Computed values

r2SCAN predicts that C₂TiV₂Zn (space group R3̄m, No. 166) has a total magnetic moment per atom of 0.00 Bohr magnetons per atom.
r2SCAN predicts that Co2NiSn6 (space group Immm) has a total magnetic moment per atom of 0.00 Bohr magnetons per atom.
r2SCAN predicts that Be₄SeTe₃ (space group I4̄2m, No. 121) has a total magnetic moment per atom of 0.00 Bohr magnetons per atom.
HSE06 gives InO₆Tl₃ (space group Ibca, No. 73) a total magnetic moment per atom of 0.00 Bohr magnetons per atom.